Computed values

C on Ga's site with added H near the interface of Al2O3 on GaN(0001), 5.9 Å into the GaN from interface 1, the Ga face, (0001), of GaN against Al2O3 | DFT-r2SCAN (remark: one site in one model; not checked against measurements) | binding energy (bound if positive) versus interstitial H at a depth of 5.1 Å in GaN, Fermi energy at the CBM of GaN 2.86 eV